DFT results

With HSE06 hybrid DFT, we obtain for a Zn_Si-Fe_i pair in diamond cubic Si [Fd-3m] (charge 0, spin 2, about Cs symmetry, nucleus: Zn with 4 Si at 2.29 to 2.48 Å and 1 Fe at 2.41 Å, part of the defect, 2.41 Å from the atom with the most spin) (remark: the isotropic part lacks core polarization) a ⁶⁷Zn principal hyperfine coupling constant (smallest in magnitude) of -2.19 MHz, a middle ⁶⁷Zn A-tensor principal value (ordered by magnitude) of -3.71 MHz and a largest-magnitude principal value of the ⁶⁷Zn hyperfine tensor of -5.81 MHz.
Calculations on the Cr_Ga defect in indium gallium zinc oxide InGaZnO4 [P2/m] (Ga and Zn ordered in rows, charge +2, spin 1/2, about Cs symmetry, nucleus: Zn with 4 O at 1.95 to 2.02 Å, 3.31 Å from the atom with the most spin, mean of 2 alike) with HSE06 hybrid DFT (remark: the isotropic part lacks core polarization) yield a ⁶⁷Zn principal hyperfine coupling constant (smallest in magnitude) of 2.64 MHz, a middle ⁶⁷Zn A-tensor principal value (ordered by magnitude) of 2.82 MHz and a largest-magnitude principal value of the ⁶⁷Zn hyperfine tensor of 3.46 MHz.
Calculations on the Co_Zn defect in wurtzite ZnO [P63mc] (charge +1, spin 2, about Cs symmetry, nucleus: Zn with 4 O at 1.96 to 2.02 Å, 3.24 Å from the atom with the most spin) with HSE06 hybrid DFT (remark: the isotropic part lacks core polarization) yield a ⁶⁷Zn principal hyperfine coupling constant (smallest in magnitude) of 0.08 MHz, a middle ⁶⁷Zn A-tensor principal value (ordered by magnitude) of -0.17 MHz and a largest-magnitude principal value of the ⁶⁷Zn hyperfine tensor of 0.76 MHz.